Q: What does harmonic transition-state theory on optB88-vdW//rev-vdW-DF2 give for the elementary step Ni(CH2CHCH2)2* → Ni(CH2CHCH2)(CH2CHCH)* + H* over Ni/Si-terminated NiSi(111) with 7.8 Ni adatoms per nm² (1.16 nm² cell) (remark: the same calculation in rev-vdW-DF2 missed its lab check on clean surfaces' barriers; an adsorbed state may be short-lived; the barrier may be far too high, as the path may not begin at the reactant's lowest pose; a lower path, on which other bonds change too, may exist; may be too fast, as any rise to the separated fragments isn't counted)?
A: The log10 of the rate constant of the forward reaction in s⁻¹ at 200 °C is 1.5, the log10 of the rate constant of the forward reaction in s⁻¹ at 300 °C is 3.4 and the log10 of the rate constant of the forward reaction in s⁻¹ at 400 °C is 4.8.